monoclinic indium gallium zinc oxide (space group P2/m), V_O–Ga_Zn pair, ordered cation arrangement, at the O site with 3 In and 1 Zn nearest neighbours, mean distance 2.12 Å, net magnetization 1 μB in charge state +2 and 0 μB in charge state +1, metastable structure in charge state +1 by HISS (remark: one charge is never the lowest (negative U); the pair isn't bound at some charges; this method missed its lab check) -> transition level above valence band (+2/+1) 2.76 eV, transition level below conduction band (+2/+1) 1.29 eV
α-cristobalite SiO2(101) with 4.9 single silanols per nm², reaction O-H* + SiMe3(NHSiMe3) → O-SiMe2(NHSiMe3)* + CH4 (first ligand exchange), 1.63 nm² cell by HSE06-D3(BJ)//r2SCAN+rVV10 with a CCSD(T) cluster correction (remark: not checked against measurements) -> adsorption energy before reaction (negative if bound) -1.02 eV, reaction energy (from the separated reactants to the separated products) -2.27 eV, reaction energy (from the separated reactants to the adsorbed products, before desorption) -2.49 eV, desorption energy of the gaseous product 0.22 eV